Calculations on polar orthorhombic (Pca21) HfO2 with Gd on 12.5% of the cation sites and compensating vacancies on 3.12% of the O sites ((111) film at 0% biaxial strain, one quasi-random Hf28Gd4O62 cell, uniform polarization reversal with oxygen crossing the cation planes, through Pbcm) with DFT-LDA (remark: not checked against measurements) yield a polarization switching barrier of 177.6 meV per formula unit, a total energy change on polarization reversal with the dopant configuration frozen of 23.9 meV per formula unit and a c-axis spontaneous polarization, half the polarization change on switching of 70.4 μC/cm².
Calculations on wurtzite AlN with Ga on 8.33% of the cation sites and La on 8.33% of the cation sites (stress-free, one quasi-random Al40Ga4La4N48 cell, uniform polarization reversal through the layered hexagonal structure) with DFT-LDA (remark: not checked against measurements) yield a polarization switching barrier of 260.9 meV per formula unit, a total energy change on polarization reversal with the dopant configuration frozen of 5.1 meV per formula unit and a c-axis spontaneous polarization, half the polarization change on switching of 128.8 μC/cm².
With DFT-LDA, we obtain for cation-codoped polar orthorhombic HfO₂ containing Sr (3.12% of cation sites) and Nb (6.25% of cation sites) (stress-free, one quasi-random Hf29Nb2SrO64 cell, lowest unconstrained path found for polarization reversal in 32 formula units) (remark: not checked against measurements) a polarization switching barrier of 56.1 meV per formula unit.
Calculations on Hf₀.₅Zr₀.₅O₂:N,F in the polar Pca21 orthorhombic phase, 3.12% N and 3.12% F anion-site substitution (stress-free, one quasi-random Hf16Zr16O60N2F2 cell, uniform polarization reversal through the tetragonal structure) with DFT-LDA (remark: not checked against measurements) yield a polarization switching barrier of 57.9 meV per formula unit, a total energy change on polarization reversal with the dopant configuration frozen of 1.0 meV per formula unit and a c-axis spontaneous polarization, half the polarization change on switching of 53.3 μC/cm².
Calculations on cation-codoped polar orthorhombic ZrO₂ containing Mg (3.12% of cation sites) and Mo (3.12% of cation sites) (stress-free, one quasi-random Zr30MgMoO64 cell, uniform polarization reversal through the tetragonal structure) with r²SCAN (remark: not checked against measurements) yield a polarization switching barrier of 25.1 meV per formula unit, a total energy change on polarization reversal with the dopant configuration frozen of -2.0 meV per formula unit and a c-axis spontaneous polarization, half the polarization change on switching of 49.5 μC/cm².
With HSE06 on r2SCAN+rVV10 geometries, we obtain for polar orthorhombic (Pca21) Hf0.5Zr0.5O2 with Mg on 6.25% of the cation sites and compensating vacancies on 3.12% of the O sites ((001) film at 0% biaxial strain, one quasi-random Hf15Zr15Mg2O62 cell, uniform polarization reversal with the polar and spacer layers swapping roles) (remark: not checked against measurements) a polarization switching barrier of 51.2 meV per formula unit.
Calculations on wurtzite Zn0.67Mg0.33O with Zr on 4.17% of the cation sites and compensating vacancies on 4.17% of the cation sites (stress-free, one quasi-random Zn28Mg16Zr2O48 cell, lowest unconstrained path found for polarization reversal in 48 formula units) with DFT-LDA (remark: not checked against measurements) yield a polarization switching barrier of 18.0 meV per formula unit.
With GGA-PBEsol, we obtain for polar orthorhombic HfO₂ (space group 29) with cation-site Tb at 6.25% and compensating O vacancies on 1.56% of the O sublattice (stress-free, one quasi-random Hf30Tb2O63 cell, uniform polarization reversal with the polar and spacer layers swapping roles) (remark: not checked against measurements; another path to the same state is lower) a polarization switching barrier of 91.1 meV per formula unit.
With DFT-LDA, we obtain for Mg and Mo co-doped wurtzite GaN (6.25% and 2.08% of cation sites, respectively) (stress-free, one quasi-random Ga44Mg3MoN48 cell, uniform polarization reversal through the layered hexagonal structure) (remark: not checked against measurements) a polarization switching barrier of 405.1 meV per formula unit, a total energy change on polarization reversal with the dopant configuration frozen of -3.3 meV per formula unit and a c-axis spontaneous polarization, half the polarization change on switching of 134.8 μC/cm².
With r²SCAN, we obtain for polar orthorhombic (Pca21) HfO2 with La on 6.25% of the cation sites and compensating vacancies on 1.56% of the O sites ((001) film at 0% biaxial strain, one quasi-random Hf30La2O63 cell, uniform polarization reversal with oxygen crossing the cation planes, through Pbcm) (remark: not checked against measurements) a polarization switching barrier of 166.9 meV per formula unit, a total energy change on polarization reversal with the dopant configuration frozen of 6.1 meV per formula unit and a c-axis spontaneous polarization, half the polarization change on switching of 67.9 μC/cm².
Calculations on Li and Al co-doped wurtzite ZnO (8.33% and 8.33% of cation sites, respectively) (stress-free, one quasi-random Zn40Li4Al4O48 cell, uniform polarization reversal through the layered hexagonal structure) with HSE06 on r2SCAN+rVV10 geometries (remark: not checked against measurements) yield a polarization switching barrier of 86.9 meV per formula unit.
Calculations on Ca and Si co-doped wurtzite Al₀.₆₇Sc₀.₃₃N (8.33% and 8.33% of cation sites, respectively) (stress-free, one quasi-random Al24Sc16Si4Ca4N48 cell, uniform polarization reversal through the layered hexagonal structure) with r²SCAN (remark: not checked against measurements) yield a polarization switching barrier of 124.3 meV per formula unit, a total energy change on polarization reversal with the dopant configuration frozen of 6.4 meV per formula unit and a c-axis spontaneous polarization, half the polarization change on switching of 109.0 μC/cm².
With GGA-PBEsol, we obtain for Zn and Ti co-doped wurtzite AlN (8.33% and 8.33% of cation sites, respectively) ((0001) film at -3% biaxial strain, one quasi-random Al40Zn4Ti4N48 cell, lowest unconstrained path found for polarization reversal in 48 formula units) (remark: not checked against measurements; may be too low) a polarization switching barrier of 89.9 meV per formula unit.
With DFT-LDA, we obtain for AlN (wurtzite), Y content 8.33% of all cation sites, adjacent basal planes filled in turn by Y (stress-free, Al44Y4N48 cell, uniform polarization reversal through the layered hexagonal structure) (remark: not checked against measurements) a polarization switching barrier of 186.9 meV per formula unit and a total energy change on polarization reversal with the dopant configuration frozen of 0.0 meV per formula unit.
With r²SCAN, we obtain for polar orthorhombic Hf₀.₅Zr₀.₅O₂ (space group 29) with cation-site Gd at 12.5% and compensating O vacancies on 3.12% of the O sublattice ((001) film at 0% biaxial strain, one quasi-random Hf14Zr14Gd4O62 cell, lowest unconstrained path found for polarization reversal in 32 formula units) (remark: not checked against measurements) a polarization switching barrier of 68.1 meV per formula unit.
With GGA-PBEsol, we obtain for wurtzite GaN containing 33.3 at.% lutetium relative to total cations ((0001) film at 0% biaxial strain, one quasi-random Ga32Lu16N48 cell, lowest unconstrained path found for polarization reversal in 48 formula units) (remark: not checked against measurements) a polarization switching barrier of 69.8 meV per formula unit.
Calculations on wurtzite ZnO containing 8.33 at.% beryllium relative to total cations ((0001) film at -3% biaxial strain, one quasi-random Zn44Be4O48 cell, uniform polarization reversal through the layered hexagonal structure) with HSE06 on r2SCAN+rVV10 geometries (remark: not checked against measurements) yield a polarization switching barrier of 352.4 meV per formula unit.
Calculations on wurtzite Zn₀.₆₇Mg₀.₃₃O:Hf with 4.17% cation-site substitution and 4.17% of cation sites vacant for charge compensation (stress-free, one quasi-random Zn28Mg16Hf2O48 cell, lowest unconstrained path found for polarization reversal in 48 formula units) with r²SCAN (remark: not checked against measurements) yield a polarization switching barrier of 18.0 meV per formula unit.
Calculations on wurtzite Al0.67Sc0.33N with Zn on 8.33% of the cation sites and Si on 8.33% of the cation sites (stress-free, one quasi-random Al24Sc16Si4Zn4N48 cell, uniform polarization reversal through the layered hexagonal structure) with HSE06 on r2SCAN+rVV10 geometries (remark: not checked against measurements) yield a polarization switching barrier of 115.0 meV per formula unit.
With r²SCAN, we obtain for polar orthorhombic HfO₂ (space group 29) with cation-site In at 6.25% and compensating O vacancies on 1.56% of the O sublattice ((111) film at 0% biaxial strain, one quasi-random Hf30In2O63 cell, uniform polarization reversal with the polar and spacer layers swapping roles) (remark: not checked against measurements; another path to the same state is lower) a polarization switching barrier of 69.5 meV per formula unit.
With r2SCAN+rVV10, we obtain for polar orthorhombic Hf₀.₅Zr₀.₅O₂ (space group 29) with cation-site Sr at 3.12% and compensating O vacancies on 1.56% of the O sublattice ((001) film at +2% biaxial strain, one quasi-random Zr16Hf15SrO63 cell, uniform polarization reversal with oxygen crossing the cation planes, through Pbcm) (remark: not checked against measurements) a polarization switching barrier of 150.8 meV per formula unit, a total energy change on polarization reversal with the dopant configuration frozen of 0.9 meV per formula unit and a c-axis spontaneous polarization, half the polarization change on switching of 68.2 μC/cm².
Calculations on the polar Pca2₁ phase of ZrO₂ with 6.25 cat.% Sn ((111) film at +2% biaxial strain, one quasi-random Zr30Sn2O64 cell, uniform polarization reversal through the tetragonal structure) with HSE06 on r2SCAN+rVV10 geometries (remark: not checked against measurements) yield a polarization switching barrier of 33.4 meV per formula unit.
Calculations on polar orthorhombic (Pca21) HfO2 with Lu on 6.25% of the cation sites and compensating vacancies on 1.56% of the O sites ((111) film at +2% biaxial strain, one quasi-random Hf30Lu2O63 cell, uniform polarization reversal with the polar and spacer layers swapping roles) with r2SCAN+rVV10 (remark: not checked against measurements; another path to the same state is lower) yield a polarization switching barrier of 75.9 meV per formula unit.
Calculations on polar orthorhombic HfO₂ (space group 29) with cation-site Cr at 12.5% and compensating O vacancies on 3.12% of the O sublattice (stress-free, one quasi-random Hf28Cr4O62 cell, uniform polarization reversal with the polar and spacer layers swapping roles) with r2SCAN+rVV10 (remark: not checked against measurements; another path to the same state is lower) yield a polarization switching barrier of 110.9 meV per formula unit.
With GGA-PBEsol, we obtain for cation-codoped polar orthorhombic Hf₀.₅Zr₀.₅O₂ containing La (6.25% of cation sites) and Ta (6.25% of cation sites) ((001) film at 0% biaxial strain, one quasi-random Hf14Zr14La2Ta2O64 cell, uniform polarization reversal through the tetragonal structure) (remark: not checked against measurements; probably an upper bound) a polarization switching barrier of 41.1 meV per formula unit.
With r2SCAN+rVV10, we obtain for wurtzite GaN with Li on 12.5% of the cation sites and Zr on 25% of the cation sites (stress-free, one quasi-random Ga30Zr12Li6N48 cell, uniform polarization reversal through the layered hexagonal structure) (remark: not checked against measurements) a polarization switching barrier of 146.9 meV per formula unit, a total energy change on polarization reversal with the dopant configuration frozen of -2.2 meV per formula unit and a c-axis spontaneous polarization, half the polarization change on switching of 108.0 μC/cm².
With HSE06 on r2SCAN+rVV10 geometries, we obtain for polar orthorhombic (Pca21) Hf0.5Zr0.5O2 with Ba on 3.12% of the cation sites and compensating vacancies on 1.56% of the O sites ((001) film at +2% biaxial strain, one quasi-random Zr16Hf15BaO63 cell, uniform polarization reversal with oxygen crossing the cation planes, through Pbcm) (remark: not checked against measurements) a polarization switching barrier of 186.0 meV per formula unit.
With HSE06 on r2SCAN+rVV10 geometries, we obtain for polar orthorhombic (Pca21) ZrO2 with Ca on 3.12% of the cation sites and W on 3.12% of the cation sites (stress-free, one quasi-random Zr30CaWO64 cell, uniform polarization reversal with oxygen crossing the cation planes, through Pbcm) (remark: not checked against measurements) a polarization switching barrier of 162.0 meV per formula unit.
With r²SCAN, we obtain for polar orthorhombic Hf₀.₅Zr₀.₅O₂ (space group 29) with cation-site Li at 6.25% and compensating O vacancies on 4.69% of the O sublattice (stress-free, one quasi-random Hf15Zr15Li2O61 cell, uniform polarization reversal through the tetragonal structure) (remark: not checked against measurements; the polar phase is strongly distorted) a polarization switching barrier of 16.0 meV per formula unit, a total energy change on polarization reversal with the dopant configuration frozen of 10.8 meV per formula unit and a c-axis spontaneous polarization, half the polarization change on switching of 36.9 μC/cm².
Calculations on cation-codoped polar orthorhombic ZrO₂ containing La (6.25% of cation sites) and Nb (6.25% of cation sites) ((001) film at -2% biaxial strain, one quasi-random Zr28La2Nb2O64 cell, uniform polarization reversal through the tetragonal structure) with r²SCAN (remark: not checked against measurements) yield a polarization switching barrier of 26.2 meV per formula unit, a total energy change on polarization reversal with the dopant configuration frozen of -6.9 meV per formula unit and a c-axis spontaneous polarization, half the polarization change on switching of 55.8 μC/cm².
Calculations on wurtzite ZnS containing 16.7 at.% cadmium relative to total cations (stress-free, one quasi-random Zn40Cd8S48 cell, uniform polarization reversal through the layered hexagonal structure) with r²SCAN (remark: not checked against measurements) yield a polarization switching barrier of 318.9 meV per formula unit, a total energy change on polarization reversal with the dopant configuration frozen of 0.1 meV per formula unit and a c-axis spontaneous polarization, half the polarization change on switching of 61.5 μC/cm².
With r²SCAN, we obtain for polar orthorhombic ZrO₂ (space group 29) with cation-site Nd at 6.25% and compensating O vacancies on 1.56% of the O sublattice ((111) film at +2% biaxial strain, one quasi-random Zr30Nd2O63 cell, uniform polarization reversal with oxygen crossing the cation planes, through Pbcm) (remark: not checked against measurements) a polarization switching barrier of 149.1 meV per formula unit, a total energy change on polarization reversal with the dopant configuration frozen of -0.8 meV per formula unit and a c-axis spontaneous polarization, half the polarization change on switching of 72.3 μC/cm².